At the HSE06 level, tetragonal EuLa2Si2 [#127] shows a calculated E_g of 0.0 eV.
According to r2SCAN, monoclinic B2CuNi8 [#12] has a zz component of the Cu electric-field-gradient tensor in its principal axis system of 0.48 ×10²¹ V/m², an asymmetry parameter of the electric field gradient at Cu of 0.73, a size of the Cu NMR quadrupolar coupling C_Q of 2.55 MHz, a highest-frequency Cu NQR line of 1.38 MHz, a zz component of the B electric-field-gradient tensor in its principal axis system of 0.32 ×10²¹ V/m² and an asymmetry parameter of the electric field gradient at B of 0.61.
According to r2SCAN, Y4Sc3S8 [C2/m] has a DOS at the Fermi level of 0.36 per eV per atom.
According to r2SCAN, V3MnRu2 [P4/mmm] has a mean Mn spin magnetic moment including the spin polarization it induces of 2.17 μ_B.
At the r2SCAN+rVV10 level, monoclinic Ba4Br2PbTe [#10] shows an ε_1 at 633 nm of 5.0 and an imaginary relative permittivity (2nk) at 633 nm of 4.6.
According to r2SCAN, BaPd3Ga2 [P6/mmm] has an ε_1 at 633 nm of -8.4 and an imaginary relative permittivity (2nk) at 633 nm of 13.
According to r2SCAN+rVV10, tetragonal CsLiTe2Zn [#119] has a formation energy relative to the convex hull of 0.0 meV atom⁻¹, a cohesive energy per atom of 2.87 eV per atom, a mass density of 4.98 g/cm^3 and a formation energy with SOC of -1.043 eV per atom.
At the r2SCAN+rVV10 level, orthorhombic C11H18N8O3 [#31] shows a d_NN(H–N) of 1.01 angstrom, a d_NN(C–H) of 1.09 angstrom, a d_NN(C–O) of 1.22 angstrom, a d_NN(C–N) of 1.34 angstrom and a first-neighbor distance r(C–C) of 1.51 angstrom.